| Formula | Symmetry | System | Theory | Remark | Result |
|---|---|---|---|---|---|
| the first transition state in the aqueous cleavage of the Si-Si bond of SiH3-SiH3 (a cluster model of silicon) by HF2⁻ with NH4⁺ | - | 3 further explicit waters, etchant at 1 mol/L, its parts already together, associative path; at this point: Si-F forms | ωB97M-V/SMD//B3LYP-D4 | - | Si-Si Wiberg bond order (bond to the leaving group) 0.93; net atomic charge of the silicon centre from intrinsic atomic orbitals 0.53 e; IAO charge on the leaving Si 0.28 e; Si-F WBO (bond being formed) 0.16 |
| CH$_{3}$NC(CH$_{2}$)NCH* fragmentation step giving CH$_{3}$NCCH$_{2}$* + HCN* on an Ru(10$\bar{1}$1) slab | - | - | rev-vdW-DF2 | - | d(N–C) at the transition state for the bond being cleaved 1.83 Å; rigid-slab imaginary frequency at the first-order saddle point, given as a positive number 428 cm^-1; Q$_{ads}$^TS (Bader, net) -1.13 e; ΔZPE‡ (forward) -0.09 eV |
| a-HfO$_{2}$ slab with 6.7 surface OH per nm² | - | reaction CH3O3S* + H* → MeSO3H at a full inhibitor layer of methanesulfonic acid (bound by MeSO3H + OH* → CH3SO3* + H2O; 4.2 per nm²), in-plane cell area 1.19 nm² | transition-state theory on rev-vdW-DF2//r²SCAN+rVV10 | r2SCAN+rVV10 missed its lab check on layers' densities and losses; a higher saddle may lie on the way; one patch of a glass that a learned potential made | forward activation energy from the Arrhenius equation at 250 °C 1.15 eV; log10(k$_{f}$/s⁻¹) at 250 °C 2.9 |
| clean Co(0001) | - | surface Co atom (bonded to 9 Co, and to 2 F of the adsorbate; 0.1 Å above the adsorbate-free surface's top heavy atom) beside reacted F2 (split into 2 × F (on Co)), coverage = 1.19/nm2 | r²SCAN+rVV10 | other products may be lower | smallest bond length d(Co–Co) 2.44 Å; maximum Co–Co bond length 2.60 Å; Co–F(ads) bond length 2.06 Å |
| cubic diamond (C) | - | Si on a lattice site next to a lattice vacancy, at the global minimum of its migration energy profile | PBEsol | the same calculation in r2SCAN missed its lab check | trace of the relaxation volume tensor for q = -2, E$_{F}$ at the VBM 3.0 Å³; relaxation volume at charge -2, Fermi level at the bottom of the conduction band 1.4 Å³ |
| ZnS | F$\bar{4}$3m, #216 | γ-line for a rigid shift of 1/6[11$\bar{2}$] on the (111) plane, glide-set plane, p-type with a carrier density of 10×10²⁰ cm^-3 | r2SCAN | not checked against measurements | unstable stacking fault energy γ$_{usf}$ with relaxation only normal to the slip plane 707 mJ/m²; position of the unstable stacking fault as a fraction of the slip vector (normal relaxation only) 0.5; maximum restoring stress, relaxation along the plane normal only 11.01 GPa; γ-surface energy at the full slip vector, atoms relaxed only perpendicular to the slip plane 13.6 mJ/m² |
| single Cu interstitial in densified amorphous SiO$_{2}$ | - | in the 0 charge state, mean over the most stable site of each cell | r2SCAN | not checked against measurements; the glass is a bond-switching model | formation energy in the Cu-rich limit (bulk Cu reference) 3.25 eV; E$_{sol}$ (ref. free Cu atom) -0.65 eV |
| amorphous InGaZnO4 | - | O atom (bonded to 1 In, 1 Ga and 2 Zn; 3.48 Å from the defect) at an O vacancy (charge 0; the missing O was bonded to 1 In and 3 Ga; nearest metals Ga at 1.8 Å, Ga at 2.3 Å, Ga at 2.3 Å, In at 2.4 Å and Ga at 3.6 Å) | r2SCAN | such values missed their lab check; a learned potential made the glass; it may ionize in a larger cell | oxygen-17 quadrupolar coupling C_Q 3.60 MHz; quadrupolar asymmetry parameter η$_{Q}$ 0.34 |
| interstitial O in amorphous In-Ga-Zn oxide (In:Ga:Zn = 2:1:3) | - | at a site where it rests at charge 0 as a peroxide ion, with O bonded to Ga at 1.91 Å, In at 2.38 Å, and O bonded to Zn at 2.01 Å, Zn at 2.02 Å, Zn at 2.15 Å, Fermi level at the conduction band minimum, against ½O2 | r2SCAN | a learned potential made the glass; not checked against measurements, and a related check on crystals missed; one site in one model; includes a lasting rearrangement of the glass | formation energy at charge -2 -0.48 eV |
| a-SiO$_{2}$ slab with 4.1 surface OH per nm² | - | inhibitor layer of benzotriazole (bound by benzotriazole + OH* → C6H4N3* + H2O), in-plane cell area 1.45 nm² | ωB97M-V//r²SCAN+rVV10 | r2SCAN+rVV10 missed its lab check on layers' densities and losses; one patch of a glass that a learned potential made; the full layer is unfavourable at 200 °C and 100 Pa; the slab has a lower form | saturation coverage, until sites run out or further molecules gain over 0.6 eV less than the first 2.8 molecules per nm² |
| wurtzite ZnO | - | substitutional Ag impurity at the Zn site, charge +1, spin 1, about Cs symmetry, nucleus: Zn with 4 O at 1.95 to 1.99 Å, 3.17 Å from the atom with the most spin, mean of 2 alike | PBEsol on HSE06 geometries | the isotropic part lacks core polarization | isotropic part of the zinc-67 hyperfine coupling -3.36 MHz; ⁶⁷Zn anisotropic hyperfine constant b (A∥ = a + 2b) -0.80 MHz |
| antiparallel bilayer of PtS2 on HfS2 midway between AbC AcB and AbC BaC stacking | - | stacking sequence read from the bottom up, capital letters denote anions, lattice-matched by strain | r²SCAN+rVV10 | not checked against measurements | total energy relative to the AbC AcB stacking 20.00 meV per unit cell; distance from the top atomic plane of the lower layer to the bottom atomic plane of the upper layer 3.138 Å; electrostatic potential difference (vacuum above minus vacuum below) -57.6 mV |
| the aqueous cleavage of the Si-O bond of Si(OH)3-OSiH3 (a cluster model of SiO2) by HF with HCl | - | 3 further explicit waters, etchant at 1 mol/L, its parts already together, associative path | ωB97M-V/C-PCM//B3LYP-D4 | this method missed its lab check | Δ‡G at 25 °C (greatest increase from the reactants or any preceding local minimum) 63.8 kJ/mol; decadic logarithm of the Eyring–Polanyi rate per bond in s⁻¹ at 25 °C with the pre-formed etchant complex at 1 mol dm⁻³ 1.6 |
| Sb-doped In$_{2}$O$_{3}$ (Ia-3, 9.5×10²⁰ cm⁻³, 3.12% of In sites substituted) | - | periodically repeated neutral dopants, site with 6 O neighbors and point symmetry -3, r2SCAN lattice constants of the pristine host, no SOC | LAK on r²SCAN geometries | not checked against measurements; another form is close in energy, and other methods may prefer it | zone-folding-corrected Fermi velocity ratio v$_{F}$(doped)/v$_{F}$(undoped band) 0.99; fraction of spectral weight remaining in the unfolded band at the Fermi surface (FS) 87 %; proportion of the band's wavefunction weight on Sb sites at E = E$_{F}$ 6.3 %; contribution of the replaced host atom to the band at the Fermi surface before doping 1.8 % |
| an O vacancy with added H near the interface of amorphous HfO2 on amorphous In3GaZn2O8 | - | 0.5 Å into the amorphous In3GaZn2O8 from interface 2 | TASK | one site in one model; the glass itself may hold the carrier; the passivant doesn't stay bonded at the defect; includes a wider rearrangement of the stack; the same calculation in HSE06 missed its lab check | trap energy E$_{T}$ − E$_{V}$ for the +3/+1 transition, with respect to the a-In$_{3}$GaZn$_{2}$O$_{8}$ valence band 2.04 eV |
| TaF* + * → Ta* + F* on Al-terminated Al$_{3}$Ta(110), with * a surface site | - | - | harmonic transition-state theory on optB88-vdW//rev-vdW-DF2 | the same calculation in rev-vdW-DF2 missed its lab check on barriers | log10 of the forward rate constant in s⁻¹ at 200 °C 2.9; log10 of the forward rate constant in s⁻¹ at 300 °C 4.5; log10 of the forward rate constant in s⁻¹ at 400 °C 5.7; log10(k$_{rev}$/s⁻¹) at 300 °C, per site at unit coverages 10.3 |
| gas-phase ion-pair formation e⁻ + Rh(thd) → Rh⁺ + thd⁻ + e⁻ | - | thd: 2,2,6,6-tetramethyl-3,5-heptanedionato | ωB97M-V//ωB97X-D3(BJ) | not checked against measurements; a ground state's spin is unsure; spin-contaminated; an atom's spin-orbit lowering may be too small | 0 K thermochemical limit for the reaction 7.83 eV |
| a free-standing (101) film of 8 cation layers cut from polar orthorhombic (Pca21) ZrO2 | - | polar axis c, with 2 × (F⁻ added on the positive face and O replaced by F on the negative face) per 37 Å² cell | r²SCAN+rVV10 | not checked against measurements | polar displacement at the film center normalized to the bulk value (along the bulk polar direction) 199 %; size of the in-plane polar shift between the cation and anion sublattices in the middle of the film 0.394 Å; relative cation–anion displacement at the centre of the film (positive for cations shifted towards the positive surface) 0.421 Å |
| amorphous WO$_{3}$ with an OH density of 4.1 nm⁻², as a model of native W oxide | - | reaction O-H* + MoCp2H2 → O-MoH2(C5H5)* + CpH (MoCp2H2 = bis(cyclopentadienyl)dihydridomolybdenum), in-plane cell area 1.46 nm² | optB88-vdW//r²SCAN+rVV10 | not checked against measurements; one patch of a glass that a learned potential made | ΔE$_{rxn}$ (separated reactants → adsorbed products) -0.94 eV; ΔE$_{r}$ for non-interacting reactants going to non-interacting products 0.33 eV; desorption energy of the gaseous by-product 1.27 eV |
| vitreous Si$_{2}$N$_{2}$O | - | reaction Si-N + NH3 → Si-NH2 + H-N of one molecule with one Si-N bond, at one 1.87 Å bond picked for a low product, with the attacked Si bonded to 1 O and 3 N, and the leaving N to 3 Si at angles of 89° and 153° to the bond, before the molecule comes | r²SCAN+rVV10 | a learned potential made the glass | net atomic charge on the attacked Si (Bader) 3.10 e; leaving N Bader charge -2.27 e |
| gas-phase dissociation iPrNH2 → iPr + NH2 | - | parent molecule: isopropylamine | r²SCAN-D4//ωB97X-D3(BJ) | not checked against measurements | bond dissociation energy at 0 K 3.22 eV |
| dissociative electron ionisation of an isolated CFCl$_{2}$I molecule giving neutral CFClI, Cl⁺ and 2 outgoing electrons | - | - | r²SCAN-D4//ωB97X-D3(BJ) | - | 0 K thermochemical limit for the reaction 16.01 eV |
| wurtzite GaN with Sc on 50% of the cation sites, with the dopants confined to every second basal plane | - | stress-free, Ga24Sc24N48 cell, single domain | PBEsol | not checked against measurements | piezoelectric tensor element e33 1.65 C/m2; piezoelectric tensor element e31 -0.40 C/m2; piezoelectric tensor element e15 -0.30 C/m2; e31,f -1.42 C/m2 |
| gaseous AlS⁺ | - | triplet, cation of: aluminium monosulfide | ωB97M-V//ωB97X-D3(BJ) | the singlet is spin-contaminated, so the true gap is probably about twice this | singlet–triplet splitting ΔE$_{ST}$ (singlet minus triplet, no ZPE) 0.14 eV |